formula & theory & valence band offset E$_{v}$(BN) − E$_{v}$(NaLuS$_{2}$) [eV] & conduction band offset E$_{c}$(BN) − E$_{c}$(NaLuS$_{2}$) [eV] \\
\hline
P63/mmc BN(0001) on R-3m NaLuS2(0001) & r2SCAN+rVV10 with HSE06 band edges & -3.20 & -0.926 \\